elementary step AlH₂Br* + * → AlHBr* + H* on Al₃Ta(110) with Al termination
functional: harmonic transition-state theory on RPBE//rev-vdW-DF2
log10 k_fwd (s⁻¹) at 200 °C: 6.6
log10 k_fwd (s⁻¹) at 300 °C: 7.9
log10 k_fwd (s⁻¹) at 400 °C: 8.8
log10 of the reactive sticking coefficient at 300 °C: 0.0

splitting of chemisorbed CH₃C(CH₃)N into adsorbed CH₃C(CH₂)N and a hydrogen adatom on Al-terminated θ-CuAl₂(001)
functional: harmonic transition-state theory on rev-vdW-DF2
remark: this method missed its lab check on barriers
log10 k_fwd (s⁻¹) at 200 °C: 4.6
log10 k_fwd (s⁻¹) at 300 °C: 6.2
log10 k_fwd (s⁻¹) at 400 °C: 7.3
log10 of the site-normalized backward rate constant in s⁻¹ at unit coverages, 300 °C: 6.6

CHNH₂(ads) → CHNH(ads) + H(ads) on the Cu(111) surface
functional: harmonic transition-state theory on r2SCAN+rVV10//rev-vdW-DF2
remark: the same calculation in rev-vdW-DF2 missed its lab check on barriers
log10 k_fwd (s⁻¹) at 200 °C: 3.3
log10 k_fwd (s⁻¹) at 300 °C: 5.0
log10 k_fwd (s⁻¹) at 400 °C: 6.2
log10 of the site-normalized backward rate constant in s⁻¹ at unit coverages, 300 °C: 3.3

decomposition of (CH₃)₃CN* into CH₃C(CH₂)(CH₃)N* and H* over the Mo/Si-terminated (110) facet of MoSi₂ in its tetragonal phase
functional: harmonic transition-state theory on RPBE//rev-vdW-DF2
log10 k_fwd (s⁻¹) at 200 °C: 0.1
log10 k_fwd (s⁻¹) at 300 °C: 2.3
log10 k_fwd (s⁻¹) at 400 °C: 3.7
log10 of the site-normalized backward rate constant in s⁻¹ at unit coverages, 300 °C: 7.2